{"formula": "Sr3SnS4", "sg": "Pmm2", "xc": "r2SCAN and r2SCAN+rVV10", "static dielectric constant": 26.6}
{"formula": "Cu6TaNbS8", "sg": "P-4m2", "xc": "r2SCAN meta-GGA", "static dielectric constant": 6.3}
{"formula": "Ti2Pt2AlSb", "sg": "I-42d", "xc": "r2SCAN meta-GGA", "static dielectric constant": 23.8}
{"formula": "Cs3IO5", "sg": "Cmcm", "xc": "r2SCAN meta-GGA", "static dielectric constant": 8.5}